Simulation summary

We ran r2SCAN on an O atom (bonded to 1 In and 2 Zn; to 1 In, 1 Ga and 2 Zn without the defect; 2.89 Å from the defect) at an O vacancy holding one H (charge +1; as H on metal; the missing O was bonded to 1 In, 2 Ga and 1 Zn; nearest metals Ga at 2.0 Å, Ga at 2.0 Å, Zn at 2.1 Å, In at 2.4 Å and Zn at 3.7 Å) in amorphous InGaZnO4 of low density (5.24 g/cm³) (remark: such values missed their lab check; a learned potential made the glass; the structure isn't a minimum in HSE06) and found that its ¹⁷O quadrupole coupling C_Q (eQV_zz/h) is 3.00 MHz and its quadrupolar asymmetry is 0.39.